cubic cadmium telluride, vacancy-indium pair (V_Cd–In_Cd), q = -1 by r2SCAN -> Bader charge of Te (one atom 4.9 Å from the defect's centre) -0.60 e, Bader charge of Cd (one atom 5.1 Å from the defect's centre) 0.58 e, Bader charge of Cd (mean over 4 atoms 6.0 Å from the defect's centre) 0.58 e, Bader charge of Cd (one atom 6.8 Å from the defect's centre) 0.59 e